| Crystal | Case | Theory | Remark | Result |
|---|---|---|---|---|
| (101) face of alpha-cristobalite SiO2 carrying 4.9 hydroxyls per square nanometre as single silanols | C atom (in C3H7AlO; bonded to H, O and 2 C) of the adsorbed product of the step O-AlMe(OiPr)* + H → O-Al(OiPr)* + CH4 (earlier: AlMe2(OiPr) monomer binds at O-H and loses Me as CH4), surface coverage 0.61 nm⁻² | HSE06 ΔSCF on r2SCAN+rVV10 geometries | its lab check passed, but had no case like this; the product may have lower forms | C 1s core-electron binding energy (CEBE) from the adsorbate-free substrate's vacuum level on a scale anchored to one measured line 291.81 eV |
| Co3/H-Si(111), with one H on every top Si atom | best structure found, including reacted configurations | GGA-PBEsol | the same calculation in r2SCAN+rVV10 missed its lab check; it reacts with the surface, and a lower structure may well be missing | excess energy per atom relative to the bulk metal 0.82 eV; binding energy per atom relative to free atoms (positive = bound) 5.00 eV |
| aniline adsorbed on TiN(111), with a full layer of O in the places of the next N | molecularly adsorbed at 1.08 per nm² | r2SCAN+rVV10 | an idealized termination; a bond of the surface opens | net atoms-in-molecules (Bader) charge on the adsorbate 0.23 e; Φ(with adsorbate) − Φ(without adsorbate) -2.34 eV |
| gaseous CoCp(CO)(N2)⁻ | doublet, anion of: carbonyl(cyclopentadienyl)(dinitrogen)cobalt | ωB97X-D3(BJ) | the ion is at best metastable | stockholder (Hirshfeld) charge on Co -0.04 e; Hirshfeld charge on the Cp ligand -0.49 e; net Hirshfeld charge on coordinated CO -0.31 e; Hirshfeld charge on the dinitrogen ligand -0.16 e; Hirshfeld Nα − Nβ for the Co atom 1.38; Hirshfeld spin population on the Cp ligand 0.12 |
| gaseous GeMe3(SiCl3)⁺ | doublet, cation of: trimethyl(trichlorosilyl)germane | ωB97X-D3(BJ) | - | stockholder (Hirshfeld) charge on Ge 0.46 e; charge per CH3 ligand (Hirshfeld) 0.04 e; Hirshfeld charge on the trichlorosilyl ligand 0.43 e; Hirshfeld Nα − Nβ for the Ge atom 0.27; Hirshfeld spin population on each methyl ligand 0.05; Hirshfeld spin population on the trichlorosilyl ligand 0.58 |
| clean tungsten (110) surface | tetrakis(dimethylamido)hafnium adsorbed on a full inhibitor layer of hexafluoroacetylacetone (enol) (bound by Hhfac → C5HO2F6* + ½ H2; 2.0 per nm²), less one molecule per cell,, 1.48 nm² supercell, gas pressure 10 Pa | transition-state theory on rev-vdW-DF2//r2SCAN+rVV10 | not checked against measurements; with estimated vibrations | log10 θeq of the intact molecule at 250 °C, neglecting reactions -7.5 |
| gas-phase ion-pair formation e⁻ + SnMe(OMe) → SnMe⁺ + OCH3⁻ + e⁻ | - | B2GP-PLYP-D3(BJ)//ωB97X-D3(BJ) | not checked against measurements | thermochemical threshold at 0 K 8.64 eV |
| bare Ta(110) | ordered monolayer of the thiol C10H5F17S (R-SH → RS* + ½ H2, R = 1H,1H,2H,2H-perfluorodecyl), 3.26 molecules per nm², 1 per cell | rev-vdW-DF2 | - | number of gauche torsions along the tails, Ng 0 per cell; mean molecule–substrate bond count 4 per molecule; average length of the bonds between the molecule's sulfur and surface tantalum 2.59 Å |